First-principles data

Task: estimate the r2SCAN result for InNi2Co2Sb in P-6m2 (remark: not the ground state).
Answer: average DOS within approximately ±0.4 eV of the Fermi level 0.573 states/eV per atom, near-EF spin polarization -43.31 % and largest local magnetic moment (spin contribution) 1.640 μB

Task: estimate the HSE06 result for La3AgAl3Ge2 in P31m.
Answer: average DOS within approximately ±0.4 eV of the Fermi level 0.358 states/eV per atom

Task: estimate the r2SCAN result for a neutral vacancy on the tellurium sublattice (VTe) in Ag2Pd5Te in I4mm (32-atom cell).
Answer: average DOS within approximately ±0.4 eV of the Fermi level 0.504 states/eV per atom

Task: estimate the PBEsol result for Sn2Ru3Sc in P-3m1 (remark: doubtful).
Answer: average DOS within approximately ±0.4 eV of the Fermi level 0.541 states/eV per atom

Q: What does PBEsol give for a tantalum-for-scandium substitution (TaSc) (next to 6 S) in Sc3GeS2 in P-3m1 (8.33% Ta)?
A: The average DOS within approximately ±0.4 eV of the Fermi level is 0.485 states/eV per atom.

Q: What does rev-vdW-DF2 give for a calcium-for-strontium substitution (CaSr) (12-fold site) in In3Sr9O2 in P-3m1 (1 in 18)?
A: The average DOS within approximately ±0.4 eV of the Fermi level is 0.774 states/eV per atom.

Q: What does vdW-DF-cx give for a gallium-for-arsenic substitution (GaAs) in Ni5ZrAs in P4/mmm (1 in 4)?
A: The average DOS within approximately ±0.4 eV of the Fermi level is 0.396 states/eV per atom.

Q: What does HISS give for a germanium-for-aluminum substitution (Ge(Al)) in AlV7 in R-3m (1 in 4)?
A: The average DOS within approximately ±0.4 eV of the Fermi level is 0.744 states/eV per atom.

Task: estimate the BLYP result for Pd2LaSrAs2 in P-3m1 (remark: doubtful).
Answer: average DOS within approximately ±0.4 eV of the Fermi level 0.341 states/eV per atom

Task: estimate the r2SCAN+SOC result for N substituting for O (site 4 of 4) in Ba3TaSn2O9 in P4/mmm (1 in 18).
Answer: average DOS within approximately ±0.4 eV of the Fermi level 0.045 states/eV per atom

Q: What does PBEsol give for a neutral B interstitial in NiSb2 in Pa-3 (24-atom cell)?
A: The average DOS within approximately ±0.4 eV of the Fermi level is 0.384 states/eV per atom.

Q: What does PBEsol give for a neutral palladium antisite on the antimony site (PdSb) (site 2 of 3) in Pd3CaSr2Sb4 in P-4m2 (30-atom cell)?
A: The average DOS within approximately ±0.4 eV of the Fermi level is 0.447 states/eV per atom.

Task: estimate the HSE06 result for Al8Cu3Ru in Pm-3m.
Answer: average DOS within approximately ±0.4 eV of the Fermi level 0.317 states/eV per atom

Q: What does HISS+SOC give for WRe4Ta2 in C2/m?
A: The average DOS within approximately ±0.4 eV of the Fermi level is 0.448 states/eV per atom.

Task: estimate the MS-PBEl result for a neutral vacancy on the lanthanum sublattice (VLa) (next to 2 Pd and 1 Pt) in Pd5PtLa8 in I-4 (28-atom cell).
Answer: average DOS within approximately ±0.4 eV of the Fermi level 0.889 states/eV per atom

Q: What does HISS give for a cadmium-for-copper substitution (CdCu) (next to 6 Ag and 6 Cu) in Cu3Ag2 in P4_2/m (1 in 18)?
A: The average DOS within approximately ±0.4 eV of the Fermi level is 0.225 states/eV per atom.

Task: estimate the r2SCAN result for Pd3Sc3Mg2 in P6_3/mcm.
Answer: average DOS within approximately ±0.4 eV of the Fermi level 0.718 states/eV per atom

Task: estimate the HSE06 result for a neutral platinum antisite on the rhodium site (PtRh) in SnPtRh2 in P4/mmm (32-atom cell).
Answer: average DOS within approximately ±0.4 eV of the Fermi level 0.495 states/eV per atom

Task: estimate the r2SCAN+SOC result for a hafnium-for-vanadium substitution (Hf(V)) (site 1 of 2) in V2NbTa3C6 in P4mm (1 in 8).
Answer: average DOS within approximately ±0.4 eV of the Fermi level 0.383 states/eV per atom

Task: estimate the HSE06 result for a neutral vacancy on the platinum sublattice (VPt) (site 1 of 5) in Ag7Pt5 in Pm (36-atom cell).
Answer: average DOS within approximately ±0.4 eV of the Fermi level 0.327 states/eV per atom

Q: What does HSE06 give for a sheet of Nb3WSe8?
A: The average DOS within approximately ±0.4 eV of the Fermi level is 0.355 states/eV per atom.

Q: What does HISS give for Zr substituting for La in LaIrAl3 in I4mm (1 in 5)?
A: The average DOS within approximately ±0.4 eV of the Fermi level is 0.427 states/eV per atom.

Q: What does HSE12s give for a neutral vacancy on the yttrium sublattice (VY) in AlZnY2 in P4/mmm (32-atom cell)?
A: The average DOS within approximately ±0.4 eV of the Fermi level is 0.566 states/eV per atom.

Q: What does r2SCAN give for FeZrH in Pmma (remark: doubtful: the cells may be in different spin or electronic states, so their differences needn't come from the stated change)?
A: The average DOS within approximately ±0.4 eV of the Fermi level is 0.452 states/eV per atom, the Voigt–Reuss–Hill shear modulus is 67.15 GPa and the Young's modulus E in the Hill approximation is 171.0 GPa.